According to r²SCAN, Zr3RuGa3Ge2 in P-62m, #189 has an Im ε_inter at ħω = 0.5 eV of 46, an Im ε_inter at ħω = 0.75 eV of 37, an Im ε_inter at ħω = 1 eV of 24, an Im ε_inter at ħω = 1.25 eV of 21, an Im ε_inter at ħω = 1.5 eV of 22 and an Im ε_inter at ħω = 2 eV of 21.

At the r²SCAN level, La2BeSiN in P21/m, #11 shows a ρλ along the worst axis of 76.5 ×10⁻¹⁶ Ω m².

According to r²SCAN, Mg4AgAu in C2/m, #12 has a real part ε_1 of the complex permittivity for 633 nm light of -21 and an imaginary permittivity ε″ at 633 nm of 23.

According to r²SCAN, Y3Co2Sn4 in C2/m has a ρλ along the worst axis of 41.1 ×10⁻¹⁶ Ω m².

At the r²SCAN level, Ta3Mo2Rh in Cmmm, #65 shows a Ta 5d electron count per atom (filled states) of 3.8, a band center ε_5d − E_F of occupied Ta states of -2.71 eV, a Mo 4d electron count per atom (filled states) of 5.4, a band center ε_4d − E_F of occupied Mo states of -2.34 eV, a Rh 4d electron count per atom (filled states) of 8.2 and a band center ε_4d − E_F of occupied Rh states of -3.60 eV.

According to r²SCAN, the 119Sn Mössbauer parameters of Ca2Pd9Sn3 in Cmcm, #63 has a mean IS (vs. CaSnO3 or SnO2) of 1.56 mm/s.

At the r²SCAN level, LiPaCSe in R-3m, #166 shows a ΔE(VB1–VB2) of 1.04 eV.

At the r²SCAN level, Rh2GaAl8 in C2/m, #12 shows a formation energy of -0.46 eV/atom.

According to r2SCAN+rVV10, NaPb2NpTe4 in P2/m, #10 has a calculated E_gap of 1.36 eV.

At the r2SCAN+rVV10 level, K3TlU2Se6 in C2/m, #12 shows an energy above the ground-state hull of 27 meV per atom, an E_coh per atom of 4.22 eV/atom, a mass density of 5.72 g/cm^3 and a DFT+SOC formation energy of -1.427 eV/atom.

According to r2SCAN+rVV10, TlSbO3 in P6322, #182 has a calculated minimum vertical band gap in the presence of SOC of 2.69 eV.

At the r²SCAN level, Hf2Cu2Al3 in Cmcm, #63 shows an Im ε_inter at ħω = 3 eV of 17 and an Im ε_inter at ħω = 5 eV of 9.0.

According to r²SCAN, Y3CoAu in C2/m has a maximum sphere-projected spin moment of 0.97 μ_B.

According to r2SCAN+U, MnFe(PO4)2 in Pmn21 has a ΔE to next VB (same spin) of 0.48 eV.

According to r²SCAN, Hf3Cu4 in I4/mmm, #139 has an elastic stiffness constant C11 of 193 GPa, an elastic stiffness constant C12 of 106 GPa, an elastic stiffness constant C13 of 114 GPa, an elastic stiffness constant C33 of 211 GPa, an elastic stiffness constant C44 of 66.2 GPa and an elastic stiffness constant C66 of 92.2 GPa.

According to r²SCAN, Nb2BS in P63/mmc has an abs(C_Q) for B of 0.237 MHz, a highest zero-field quadrupole resonance frequency of the B nuclei of 0.118 MHz, a S-site V_zz of 2.09 ×10²¹ V/m², an EFG asymmetry parameter η at the S site of 0.00, an abs(C_Q) for S of 3.50 MHz and a highest zero-field quadrupole resonance frequency of the S nuclei of 1.75 MHz.